PBEsol+U gives ordered Mg0.5Zn0.5Se (R3m, #160) (-3.6% biaxial (0001) strain at constant perpendicular cell length) an energy relative to the unstrained structure of 27.16 meV per atom and a mean in-plane stress σ∥ (positive = tensile) of -5.341 GPa.
LDA predicts that SrAg2Te2 (P-3m1, #164) (remark: without LO-TO splitting) has a highest-frequency Γ mode without LO–TO splitting of 137 cm⁻¹.